DFT results

Formula & Symmetry & System & Method & Remark & Result \\
\hline
Ta-Pd compound Ta₂Pd & P4/nmm, tetragonal & +1.5% [001]/[100] shear strain & rVV10 & - & density of states within about 0.2 eV of the Fermi level 0.824 states/eV per atom \\
Hf₃AlN₂ (hafnium aluminum nitride) & Immm, orthorhombic & - & LDA & - & density of states within about 0.2 eV of the Fermi level 0.301 states/eV per atom \\
Al3 N1 P1 Sb1 & P3m1, trigonal & - & LDA & doubtful & density of states within about 0.2 eV of the Fermi level 0.235 states/eV per atom \\
Ta-Al compound Ta₂Al₃ & P4/m, tetragonal & - & HISS+SOC & - & density of states within about 0.2 eV of the Fermi level 0.340 states/eV per atom \\
InGaTe & P3m1 & - & HSE & - & density of states within about 0.2 eV of the Fermi level 0.221 states/eV per atom; mean Fermi velocity 7.116 10⁵ m/s; shear modulus (Hill average) 17.16 GPa; Young's modulus (Hill average) 42.26 GPa; elastic constant C11 50.67 GPa; elastic constant C12 1.17 GPa \\
BaSrZnGa & R3m & - & r²SCAN & - & density of states within about 0.2 eV of the Fermi level 0.979 states/eV per atom; mean Fermi velocity 2.489 10⁵ m/s; Drude plasma energy (mean over directions) 2.642 eV; Drude plasma energy (in the basal plane) 3.099 eV; Drude plasma energy (along c) 1.317 eV; resistivity times mean free path, ρλ (mean over directions) 24.15 10⁻¹⁶ Ω m² \\
ordered PbSi₀.₅Ge₁.₅ & Cm, monoclinic & under 2 GPa pressure & r2SCAN+SOC & - & density of states within about 0.2 eV of the Fermi level 0.068 states/eV per atom \\
TiB₃ (titanium boride) & C2/m, monoclinic & - & r2SCAN+rVV10 & - & density of states within about 0.2 eV of the Fermi level 0.191 states/eV per atom \\
Mg-Sc-Au compound MgScAu₂ & P6₃/mmc, hexagonal & - & HSE12 & - & density of states within about 0.2 eV of the Fermi level 0.452 states/eV per atom \\
Au7Sn & Fm-3m & - & r2SCAN+SOC & - & density of states within about 0.2 eV of the Fermi level 0.284 states/eV per atom \\
Mg-Sc-Zr compound MgScZr₂ & Pmm2, orthorhombic & - & GGA-PBEsol & - & density of states within about 0.2 eV of the Fermi level 1.022 states/eV per atom; mean Fermi velocity 2.233 10⁵ m/s; shear modulus (Hill average) 33.68 GPa; Young's modulus (Hill average) 86.33 GPa; Drude plasma energy (mean over directions) 2.794 eV; resistivity times mean free path, ρλ (mean over directions) 17.62 10⁻¹⁶ Ω m² \\
NiSe₂ (nickel selenide) & P-3m1, trigonal & -2.4% equibiaxial strain in (0001) & rVV10 & - & density of states within about 0.2 eV of the Fermi level 0.533 states/eV per atom; mean Fermi velocity 4.727 10⁵ m/s; energy relative to the unstrained cell 11.15 meV/atom; mean in-plane stress, positive in tension -3.895 GPa \\